{"compound": "In4PAs3/Al3GaSb4 (ε = +0%, cation-first stacking, Ge–Ge pairs)", "method": "LDA", "remark": "positive if it keeps its carrier in the second material", "valence band offset [eV]": 0.432, "conduction band offset [eV]": -1.16}